Calculated properties

At the PBEsol on HSE06 geometries level, Pt on Si's site in 3C-SiC [F-43m] (3C polytype, charge +1, spin 1/2, about C1 symmetry) shows a total spin population on the C atoms of 0.55 electrons, a total spin population on the Pt atoms of 0.22 electrons and a total spin population on the Si atoms of 0.24 electrons.